Calculated properties

crystal	case	method	remark	direct multiphonon capture cross-section at 300 K (electron capture at charge +1) [cm²]
GaN	V_N-Mn_Ga pair, overall spin moment 4 μB when the defect charge is +1, 5 μB when it is 0, metastable arrangement when it is +1	r2SCAN + one-dimensional multiphonon theory with HSE06 coupling	other routes probably dominate; such values missed their lab check badly, and real capture can be far faster	1.2e-18